Formula	System	Method	Remark	Thermochemical threshold energy at 0 K [eV]
gas-phase ion-pair process e⁻ + Ir(CO)(PF3) → Ir(CO)⁺ + PF3⁻ + e⁻	-	PBE0-D3(BJ)//ωB97X-D3(BJ)	not checked against measurements	10.69
reaction GaH2(NH2)(g) + e⁻ → GaH2⁻(g) + NH2(g)	-	r²SCAN-D4//ωB97X-D3(BJ)	not checked against measurements	2.69
H⁻ formation from gaseous Nb(O)H3 by electron-induced ion-pair dissociation, leaving a rearranged Nb(O)H2⁺ fragment	-	ωB97M-V//ωB97X-D3(BJ)	not checked against measurements; a ground state's spin is unsure	9.98
Cl⁻ formation from gaseous AuCl(PF3) by electron-induced ion-pair dissociation, leaving Au(PF3)⁺	-	ωB97M-V//ωB97X-D3(BJ)	not checked against measurements	8.06
the gas-phase dissociative electron attachment e⁻ + HfH2F2 → HfHF2 + H⁻	-	PBE0-D3(BJ)//ωB97X-D3(BJ)	not checked against measurements	2.71
the gas-phase ion-pair formation e⁻ + TaCl4(OMe) → TaCl4⁻ + OCH3⁺ (rearranged) + e⁻	-	r²SCAN-D4//ωB97X-D3(BJ)	not checked against measurements; a ground state's spin is unsure	9.76
gas-phase ion-pair formation e⁻ + CF3COF → CF3⁺ + FCO⁻ (much stretched) + e⁻	parent molecule: trifluoroacetyl fluoride	B2GP-PLYP-D3(BJ)//ωB97X-D3(BJ)	not checked against measurements	10.48
the gas-phase dissociative electron attachment e⁻ + Mg(NH2)(OiPr) → Mg(OiPr) + NH2⁻	-	PBE0-D3(BJ)//ωB97X-D3(BJ)	not checked against measurements	2.78
the gas-phase ion-pair formation e⁻ + Zr(NMe2)(OH)3 → Zr(OH)3⁺ + NMe2⁻ + e⁻	-	B2GP-PLYP-D3(BJ)//ωB97X-D3(BJ)	not checked against measurements	9.63
gas-phase dissociative ionization e⁻ + Sn(NEtMe)3 → Sn(NEtMe)2⁺ + NEtMe + 2 e⁻	-	ωB97M-V//ωB97X-D3(BJ)	not checked against measurements	7.74
gas-phase dissociative ionization e⁻ + GeH3(OMe) → GeH2(OMe) + H⁺ + 2 e⁻	-	r²SCAN-D4//ωB97X-D3(BJ)	not checked against measurements	16.97
the gas-phase dissociative electron attachment e⁻ + BOBr → BO + Br⁻	-	B2GP-PLYP-D3(BJ)//ωB97X-D3(BJ)	not checked against measurements	1.11